formula & system & functional & remark & forward barrier E$_{a}$,fwd, referenced to the adsorbed reactant [eV] \\
\hline
reaction O2* → 2 O* on Ru(0001) precovered with 1.3 chd per nm² & 1.59 nm² cell, chd: 1,3-cyclohexadiene & rev-vdW-DF2 & this method missed its lab check on clean surfaces' barriers; an adsorbed state may be short-lived; the search may have missed a lower arrangement of the layer; the saddle is mainly another motion than the bond's breaking & 0.01 \\